LaCoO3 in Pnma, (001) surface, 5.4 Å film by PBEsol -> work function 4.55 eV
SnAgFrCl5F in P1 by HSE06 -> V/N 33.0 A^3/atom
Ca2CoNi3P4 in P-4m2, neutral Ca-on-Co antisite, 40-atom cell, from the pure elements by r²SCAN -> E_f 1.31 eV
InTlF3(1 0 0) in I4/mmm, slab thickness = 8.6 Å by HSE06 -> computed band gap 3.45 eV
PtCoSr2N in P4/mmm, neutral Sr-on-Pt antisite defect, calculated in a cell of 30 atoms by PBEsol -> density of electronic states g(E) within roughly 0.4 eV on either side of the Fermi level 0.422 states/eV per atom
Si2Se in Cmcm, two-dimensional crystal, 1-layer by HSE06 (remark: doubtful: it includes the strain energy of another functional's geometry) -> formation enthalpy -0.20 eV per atom
Nb2TaHfS8 in C2/m, two-dimensional crystal, 2-layer by r2SCAN+D3(BJ) -> work function 5.61 eV
Ru2Si in Pnma, Fe on the Si site, substitution level 1/8 by HSE06 -> substitution energy E_sub 3.72 eV
BiSr2F2 in I4/mmm by PBEsol -> computed band gap 0.00 eV
Sn2NbS6 in C2/m, two-dimensional crystal, 1-layer by rVV10 -> cleaving energy 0.37 J/m²
Au3Pt, (110) slab, ≈8-Å-thick layer, film plane {100} in the underlying cubic frame, outermost Au exchanged for Fe by PBEsol -> magnetic moment 1.31 μ_B/atom
Zn2Hg3Te5(1 0 0) in C2, slab thickness = 15.0 Å by vdW-DF3-opt2 -> CBM depth below vacuum 4.62 eV
GaScMgSe4 in P222 by LAK -> electron band mass 0.41 m₀
Al3Ga2BAs6 in Cm, neutral native Ga interstitial, calculated in a cell of 72 atoms by r²SCAN -> total magnetization of the cell 1 Bohr magnetons, maximum local spin moment 0.080 Bohr magnetons
AlAu5Mn in P4/mmm, neutral Au-on-Mn antisite defect, 28-atom supercell, elemental reference states by r²SCAN -> E_f 0.88 eV
Sc2YMgO in P4/mmm, neutral native Sc interstitial, 30-atom supercell, elemental reference states by SevenNet-l3i5 (machine-learned potential) -> E_f 3.00 eV
Rh3V2Mg(1 1 0) in P4/mmm, slab thickness = 8.0 Å by r2SCAN+rVV10 -> γ_surf 2.36 J/m²
Sn4Pt4Ba3 in I-43m, Sb on the Sn site, with 25% antimony by PBEsol -> a-axis lattice constant 8.376 angstrom, average distance from the impurity site to the 4 nearest atoms 2.672 angstrom, change in average atomic volume -0.099 %
Ag7Pd2(10-10) in P-31m, slab thickness = 8.5 Å by EAM (force field) -> γ_surf 1.25 J/m²
Sn3GaPt2Ca2 in Cm, neutral Ca-on-Pt antisite defect (next to 3 Ca, 2 Ga and 4 Sn), 32-atom supercell, elemental reference states by PBEsol (remark: doubtful) -> E_f 2.79 eV
In2CaBa2Sb4(0 1 0) in C2/m, slab thickness = 5.1 Å by r²SCAN -> γ_surf 0.57 J/m²
Sn3PtS5Te3 in Cm, neutral S vacancy (site 5 of 5), 24-atom cell by rVV10 -> average nearest-neighbor outward relaxation at the defect site 0.023 angstrom, maximum host-atom displacement 1.550 angstrom
Co3IrRu2 in Amm2, Ag on the Ru site (site 1 of 2), substitution level 1/12 by r²SCAN -> a-axis lattice constant 4.174 angstrom, b lattice parameter 2.666 angstrom, lattice parameter c 13.42 angstrom, average distance from the impurity site to the 12 nearest atoms 2.634 angstrom, change in average atomic volume 0.794 %
GaAlPSb in Cm, (010) surface, 8.2 Å film by PBEsol -> ionisation energy 4.92 eV